According to r2SCAN, the Ta-decorated Σ7(321)/[-111] STGB in fcc-Cu (replacing Cu, 1.05 solute atoms per nm²) has a smallest distance between an tantalum atom and any copper atom of 2.56 Å, a Q_Bader of solute Ta of 1.25 e and a grain boundary expansion relative to the clean boundary, measured along the boundary normal of 0.02 Å.